Simulation summary

Calculations on N16V15 (P-6m2, #187) with r²SCAN yield a K0 of 350 GPa. Calculations on Ba2GaAs2F (Ibam) with HSE06+D3 yield an enthalpy of formation of -1.78 eV/atom. With r²SCAN, we obtain for BaSrScGaSnO3 (P4/nmm) an enthalpy of formation of -2.44 eV/atom. With r2SCAN+rVV10, we obtain for the (21-1) surface of Zn4In3GaAs4Te4 (Cm) a surface energy per unit area of 0.59 J m⁻². Calculations on Cd2CoO6Te (P2_1/c, #14) with r²SCAN yield a calculated Eg of 0.53 eV. Calculations on Be7H4Te5 (P1, #1) with r2SCAN+rVV10 yield a ΔE vs. competing phases of 8 meV atom⁻¹. With r2SCAN, against HSE06's band edges, we obtain for the point defect H_i in O7RaSi3 (P2_1, #4) a donor level below the CBM of 1.84 eV, an EA − EV of 4.58 eV, a min(ET − EV, EC − ET) for the deepest defect level of 1.84 eV and a formation energy of interstitial H⁺ with the Fermi level at the valence band maximum (H2 gas reference) of -2.60 eV. Calculations on Tl2Sc6Sb3Te6 (P-31m) with r²SCAN yield a K0 of 36 GPa. Calculations on FeO3V (R-3, #148) with r2SCAN+U yield a mean atomic volume of 10.1 A^3/atom. With r²SCAN, we obtain for AlBCuLiS4 (Pc, #7) a K0 of 78 GPa. Calculations on C3MoTa2 (I4/mmm, #139) with r²SCAN yield a net spin moment of 0.00 Bohr magnetons per atom. Calculations on Sr9Bi2Te6 (Cmc21) with r2SCAN+rVV10 yield a calculated Eg of 0.85 eV. With DD-r2SCANH with spin-orbit coupling, we obtain for Na3LuY2(P2S6)3 (P-1) a calculated Eg of 4.14 eV. With r²SCAN, we obtain for CaMn2As2 (P-3m1) a mean atomic volume of 21.5 A^3/atom. With r2SCAN+rVV10, we obtain for Y2Zr2O6ClF (R3m) a mean atomic volume of 13.4 A^3/atom. Calculations on AlBaHfP3 (Cmcm, #63) with r2SCANh yield a calculated Eg of 0.25 eV. With r2SCAN+rVV10, we obtain for Al2As4HgSi (I-42m, #121) a calculated minimum direct band gap of 1.54 eV. With r²SCAN, we obtain for the neutral point defect Va_Ga in Ga3O12V2Y3 (Ia-3d, #230) (Ga-rich limit) an E_form of 2.14 eV. Calculations on Gd2H5Lu2O5Sc (I-4m2, #119) with HSE06 yield an enthalpy of formation of -2.30 eV/atom. With HSE06, we obtain for HfO8Th3 (Pm-3m, #221) a calculated Eg of 4.70 eV. Calculations on O5V2 (C2/m, #12) with r2SCAN+U+rVV10 yield a net spin moment of 0.00 Bohr magnetons per atom. Calculations on GeSe (Pmn21) with r2SCAN+D4 yield a G of 16 GPa and an elastic modulus of 37 GPa. With r2SCAN+rVV10, we obtain for RaTaO3 (Pm-3m) a K0 of 197 GPa. Calculations on AcBi3CsK3S8 (R-3m, #166) with r2SCAN+rVV10 yield an enthalpy of formation of -1.22 eV/atom.